First-principles data

CaScMg₄Cu₄ (space group P1̄) by DFT (LDA) (remark: doubtful: the cell and its end members may not have kept one structure) => energy of mixing from CaMg2Cu2 and ScMg2Cu2 in the C2/m structure 42.72 meV/atom
Pt3SSe3Te2 (space group Cm) by HSE06+D3(BJ) => density of states within about 0.4 eV of the Fermi level 0.137 states/eV per atom
Sc₂IrPt (space group P4/mmm), (110) face, 6.8 Å film by N12 (remark: doubtful) => density of states within about 0.2 eV of the Fermi level 0.640 states/eV per atom
CoPtCu2 (space group I-4m2), (100) surface, 7.4 Å film by DFT-r2SCAN => net magnetic moment 0.59 μB per atom
ScNbSi (space group P4/nmm) by DFT-HSE06 => density of states within about 0.2 eV of the Fermi level 0.682 states/eV per atom
AuIn₈ (space group I4/mmm), (101) face, 8.2 Å film by DFT-HSE06 => calculated band gap 0.00 eV
Ti₄AuZnC₂ (space group P6̄m2), boron replacing carbon (B_{C}), 1 in 8 by DFT-PBEsol => substitution energy 1.43 eV
SrLaNiO₄ (space group I4mm), (100) face, 7.6 Å film by PBEsol+DMFT => largest lasting moment of a d shell in the paramagnet 1.161 μB, largest instantaneous moment of a d shell 1.510 μB
Ta₄Ru (space group I4/m), (100) face, 10.8 Å film by mBEEF (remark: doubtful: it includes the strain energy of another functional's geometry) => surface energy 2.78 J/m²
MgLaAgIn (space group F-43m), Pb substituting for In, 1 in 8 by DFT-HSE06 => substitution energy 0.00 eV
Ba₂RuAlO₆ (space group Fm3̄m) by r²SCAN+SOC (remark: not the ground state) => net magnetic moment 0.30 μB per atom
ferroelectric LiTaO3 (space group R3c), Bi substituting for Li, 25% Bi by DFT (LDA) => calculated widest gap near the Fermi level 2.764 eV, calculated gap between filled and empty levels 0.000 eV [measured: undoped LiTaO3 (R3c): band gap = 4.8 eV]
BaMgSeSO₈ (space group R3) by MACE-MPA-0 (machine-learned potential) => formation energy -1.97 eV per atom
SrSnF₆ (space group P312) by HSEsol => calculated widest gap near the Fermi level 7.974 eV, calculated gap between filled and empty levels 7.974 eV
Li₂TeI₆ (space group R3̄), sheet, 1 layer by r²SCAN+D3(BJ) => calculated band gap 2.39 eV
MoCo₂Al (space group Fm3̄m) by EAM (force field) => longitudinal speed of sound in a polycrystal 5.004 km/s, transverse speed of sound in a polycrystal 2.167 km/s, elastic Debye temperature 304.8 K
Fe₃Pt₂Pd (space group P4/mmm) by DFT-PBEsol => bulk modulus 220 GPa
MgRh₄Zn₂In (space group P4/mmm), gold replacing magnesium (Au_{Mg}), 1 in 4 by DFT (LDA) => density of states within about 0.4 eV of the Fermi level 0.576 states/eV per atom
La₃Cu (space group Imm2) by HISS => calculated band gap 0.00 eV
La3Al3Si (space group Imm2), (010) surface, 6.6 Å film by DFT-r2SCAN => work function 3.34 eV
InGa2AsSb2 (space group Cm), (010) surface, 6.5 Å film by DFT-PBEsol => electron affinity 4.64 eV
Sc₃AlN₄ (space group P2/m) by DFT-r2SCAN => lattice constant a 5.406 Å, lattice constant b 3.111 Å, lattice constant c 10.31 Å
HfTa₂Nb₂ (space group R3̄m), (0001) face, 9.5 Å film by r²SCAN+SOC => work function 4.01 eV
Li₂Ba₂SbBi (space group P6̄m2), magnesium replacing lithium (Mg_{Li}) (next to 3 Bi), 1 in 8 by r²SCAN+rVV10 => calculated widest gap near the Fermi level 0.725 eV, calculated gap between filled and empty levels 0.000 eV
Zr2Ni12Si7 (space group P-3) by r²SCAN+SOC => density of states within about 0.4 eV of the Fermi level 0.502 states/eV per atom
Zr₂TaSe₆ (space group C2/m), sheet, 2 layers by mBEEF => work function 5.28 eV
Sc₆Sn₂O (space group P3̄m1) by DFT-PBEsol => density of states within about 0.4 eV of the Fermi level 1.080 states/eV per atom
Rh₃Zn (space group I4/mmm), indium replacing zinc (In_{Zn}), 1 in 8 by DFT-PBEsol => density of states within about 0.4 eV of the Fermi level 0.881 states/eV per atom
Mg₄ZrAg₅ (space group P4/mmm), (101) face, 12.4 Å film by DFT-r2SCAN => surface energy 1.21 J/m²
Ti₄N₃ (space group I4/mmm), (100) face, 4.2 Å film by HISS (remark: doubtful: it includes the strain energy of another functional's geometry) => surface energy 1.72 J/m²
Al₅S₈ (space group F4̄3m), (001) face, 4.9 Å film by DFT-PBEsol => work function 6.18 eV
Mg5Y, (101) film, about 13 Å thick ({301} on the underlying tetragonal axes), with Ca for the outermost Mg by MGGAC => calculated band gap 0.00 eV